Simulation summary

Crystal & Space group & System & Theory & Remark & Result \\
\hline
amorphous phase of InGaZnO$_4$ (270 K/ps quench) & - & Ga atom (neighbours O at 1.78, 1.83 and 1.88 Å; H at 2.08 Å; nearest metal In at 2.72 Å; 2.08 Å from the defect) at an O vacancy holding one H (charge 0; as H on metal; the missing O was bonded to 2 In and 1 Ga; nearest metals In at 2.0 Å, In at 2.1 Å, Ga at 2.2 Å, Ga at 3.4 Å and In at 3.5 Å) & HSE06 on r2SCAN geometries & a learned potential made the glass; the structure isn't a minimum in HSE06; this form is never the stable one in HSE06 & integrated s spin density within the atom's PAW sphere 0.027 electrons; p-electron spin moment of the atom within its PAW sphere 0.046 electrons; d contribution to the atomic spin moment inside the PAW sphere 0.017 electrons \\
aqueous 1:1 reaction of [Rh(H$_2$O)$_6$]³⁺ with the SO$_4$²⁻ anion yielding [Rh(SO$_4$)(H$_2$O)$_5$]⁺ plus H$_2$O & - & ligand, in any protonation state: sulfate & DLPNO-CCSD(T)/CBS//B3LYP-D4 plus ωB97M-V/SMD solvation with no outer waters & the same calculation in ωB97M-V/SMD missed its lab check; the method's mean absolute error on like measurements is 9.5 log units & log₁₀ K$_{bind}$ (25 °C) 23.2 \\
Ge(111), with one H on each top Ge atom & - & etch step (*Ge)2GeCl2 + HCl(g) → (*Ge)GeCl3 + *GeH (HCl breaking the Ge-Ge back bond; once the site has reacted with 1 HCl), 1.25 nm² cell & r2SCAN+rVV10 & not checked against measurements & binding energy of the reactant to the surface (negative if bound) -0.26 eV; E(product) − E(separated reactants) -0.01 eV \\
[TiF$_5$(OH)]²⁻(aq) + H⁺(aq) + e⁻ ⇌ [TiF$_5$(H$_2$O)]²⁻(aq) & - & - & ωB97M-V/SMD//B3LYP-D4 with 12 explicit outer waters & the method's mean absolute error on like measurements is 0.19 V & standard-state reduction potential referenced to SHE -0.06 V \\
amorphous In-Ga-O with In:Ga = 2:1 & - & In atom (bonded to 6 O at 2.10 to 2.33 Å), pristine, quenched model 6 & LAK on r2SCAN geometries & such values missed their lab check, which had only other elements; a learned potential made the glass & indium-115 quadrupolar coupling C_Q 141 MHz \\
Mo((CH3)3CN)2(CH3NCH2)(N(CH3)2) adsorbed on Mo/Si-terminated tetragonal MoSi2(110) & - & - & rev-vdW-DF2 & - & shortest Mo-Si distance (adsorbate Mo, surface Si) 2.50 Å; shortest Mo_ads–Mo_surf distance 2.94 Å; shortest C-Mo distance (adsorbate C, surface Mo) 2.28 Å; shortest N-Mo distance (adsorbate N, surface Mo) 1.96 Å; shortest H-Mo distance (adsorbate H, surface Mo) 2.11 Å; maximum Mo-N bond length within the adsorbate 2.28 Å \\
monoclinic (P21/c) ZrO2 with C on 1.56% of the anion sites and compensating vacancies on 1.56% of the O sites & - & stress-free, Zr32CO62 cell & DFT-r2SCAN & not checked against measurements & direction-averaged optical permittivity 4.97 \\
reaction SiF$_3$-OSn(OH)$_3$ + HF$_2$⁻ (aqueous Si–O cleavage, Sn silicate cluster model) & - & 3 additional explicit waters, etchant concentration 1 mol/L, associative mechanism, alternative to the lowest-energy path located & LC-ωPBE-D3(BJ)/SMD//B3LYP-D4 & this method missed its lab check; the metal has fewer neighbors than in many solids, so may react far more easily than its film; the metal may hold too few waters; forms with a further bridge, which can be much lower, were left out & activation free energy at 25 °C (largest rise from the reactants or any earlier minimum) 48.7 kJ/mol \\
zinc blende ZnS doped with 8.33% Cd on the cation sites & - & 0 GPa, Zn$_{44}$Cd$_4$S$_{48}$ quasirandom supercell, single configuration & r2SCAN+rVV10 & - & average QTAIM atomic charge of Zn 0.97 e; average QTAIM atomic charge of Cd 0.92 e; average QTAIM atomic charge of S -0.96 e \\
Al$_2$O$_3$/Al$_{0.25}$Ga$_{0.75}$N(0001) with N_O near the interface & - & 1.7 Å deep in a-Al$_2$O$_3$ on N-face Al$_{0.25}$Ga$_{0.75}$N (000$\bar{1}$), interface 2, 3 Al neighbours & DFT-HSE06 & one site in one model; a metastable level; includes a wider rearrangement of the stack; not converged with the cell's size; this method missed its lab check & (+2/+1) charge transition level above the VBM of Al$_{0.25}$Ga$_{0.75}$N 1.15 eV; trap level (+2/+1) below E$_C$ of Al$_{0.25}$Ga$_{0.75}$N 2.57 eV; +2/+1 trap level above the valence band edge of amorphous Al$_2$O$_3$ 2.04 eV; energy from the +2/+1 transition level up to the amorphous Al$_2$O$_3$ CBM 3.40 eV \\
low-cristobalite SiO$_2$(101) (single-silanol coverage: 4.9 nm⁻²) & - & band of the Si-O stretch of OH bonded to Si (mixed with the bend of OH bonded to Si; motion of the slab's own bonds; the higher in wavenumber of 2 such; one mode per cell) at the reacting site before the step O-SiMe3* + SiH2(NEt2)2 → O-SiH2(NEt2)* + SiMe3(NEt2) (earlier: SiMe3(NMe2) binds at O-H and loses NMe2 as HNMe2), computational cell 1.6 nm² in area & r2SCAN+rVV10 & not checked against measurements & absolute IR intensity A per cell (E-field perpendicular to the surface) 2.4 km/mol \\
OsAl & Pm-3m & Cu on Os's site & PBEsol on r2SCAN geometries & not checked against measurements & Cu impurity formation energy, referenced to bulk Cu and bulk Os 0.06 eV \\